Task: estimate the RPBE ΔSCF on r2SCAN+rVV10 geometries result for a Cl atom (in Cl2Ge; bonded to Ge) of reacted GeCl4 (split into Cl2Ge (on O and Ru) and 2 × Cl (on Ru)) on Ru(0001)-(2×2) with 0.25 ML of O in hcp sites (adsorbed at an areal density of 0.99/nm²) (remark: its lab check passed, but had no case like this; other products may be lower).
Answer: Cl 2p3/2 core-level binding energy relative to EF (calibrated against one experimental peak) 198.52 eV

Task: estimate the HSE06 ΔSCF on r2SCAN+rVV10 geometries result for a Cl atom (in BCl3HHfO2; bonded to Hf; one of 3 alike) of the adsorbed product of the step B-O-H* + HfCl4 → B-O-HfCl3* + HCl (earlier: BCl3 binds at O-H and loses Cl as HCl, then H2O replaces the grafted group's Cl with OH, releasing HCl (twice)) on α-cristobalite SiO2(101) surface with 4.9 single silanol groups per nm² (adsorbed at an areal density of 0.61/nm²) (remark: its lab check passed, but had no case like this; the product may have lower forms).
Answer: chlorine 2p3/2 ionisation energy referred to the adsorbate-free surface's vacuum level after calibration against a single measured line 204.46 eV